First-principles data

Formula  Space group  System  Functional  Remark  Result
Mg2P2Se6  C2/m  -  r2SCAN+rVV10  -  √⟨u²⟩ per Cartesian component for Mg at 298 K 0.123 angstrom; √⟨u²⟩ per Cartesian component for P at 298 K 0.096 angstrom; √⟨u²⟩ per Cartesian component for Se at 298 K 0.110 angstrom
tetragonal LaNbO4  No. 88  W-for-Nb substitution (W(Nb))  r2SCAN with HSE06 band edges  -  spectral width of the emission at room temperature (h⁺ capture, initial q = 0) 0.72 eV
amorphous AsTe (atomic ratio As:Te = 45:55)  -  -  r2SCAN with HSE06's shift  -  calculated Tauc bandgap E_g 0.832 eV; optical constant n at 1550 nm 4.003
SrAs2O4  C2  -  r2SCAN+rVV10  -  switching energy barrier ΔE (upper limit) 51.8 meV atom⁻¹; upper limit on the depth of the polar energy well 51.8 meV atom⁻¹; upper bound on the ideal switching field 16.4 MV/cm; energy difference ΔE (non-polar reference minus polar structure) 51.8 meV atom⁻¹
tetragonal GeO2  No. 119  calculated at 300 K  DFT (r2SCAN)  -  v_median of heat carriers along the axis of smallest κ 1.8 km s⁻¹
tetragonal Rh2IrCu  No. 123  -  DFT (r2SCAN)  -  Ir-site V_zz -5.70 ×10²¹ V/m²; η_Q(Ir) 0.00; magnitude of the Ir quadrupole coupling constant 112 MHz; frequency of the uppermost Ir NQR line 56.2 MHz
orthorhombic Ba3MgAg  No. 63  -  DFT (r2SCAN)  -  Fermi-level density of states 0.85 per eV per atom
monoclinic Ca2Ni3O8  No. 12  holes  HSE06+SOC  -  thermopower at room temperature for a doping level of 1e+18 cm⁻³ 679 uV/K; thermopower at room temperature for a doping level of 1e+19 cm⁻³ 481 uV/K; thermopower at room temperature for a doping level of 1e+20 cm⁻³ 284 uV/K; thermopower at room temperature for a doping level of 1e+21 cm⁻³ 95 uV/K
rhombohedral TlCd(NO2)3  No. 146  Cl-for-O substitution (Cl(O)), Wyckoff site 9b, x = 0.0, y = 0.77, z = 0.29, at equilibrium with the host's decomposition phases  r2SCAN with HSE06 band edges  -  defect formation energy of the +1 charge state for E_F at the valence band edge 0.85 eV
monoclinic HfO2  No. 14  complex formed by a Nb-for-Hf substitution and a native O interstitial (Nb(Hf)–O(i))  hybrid DFT (HSE06)  Nb_Hf–O_i(+1) is lower with its parts further apart  binding energy E_b (positive means attraction) for Nb(Hf)⁺ + O(i)⁰ → (Nb(Hf)–O(i))⁺ -0.14 eV
Sr2MgSbAs  Cmc21  -  HSE06+SOC  -  undoped electrical conductivity over relaxation time at 600 K 1e-05 ×10¹⁸ per Ω m s
cubic TiMnRu2  No. 225  -  r2SCAN+SOC  -  magnetocrystalline anisotropy constant 0.68 MJ/m³; E_MAE 0.24 meV per magnetic atom